Computed values

| compound | space group | case | method | ground-state q_Bader(In) [e] | change in In Bader charge relative to the perfect crystal [e] |
|---|---|---|---|---|---|
| bixbyite In2O3 | Ia-3 | C on O's site next to F on O's site, charge -1, atom: In with 1 C at 2.12 Å, 4 O at 2.12 to 2.32 Å and 1 F at 2.66 Å, 2.1 Å from the defect | DFT-r2SCAN | 1.68 | -0.25 |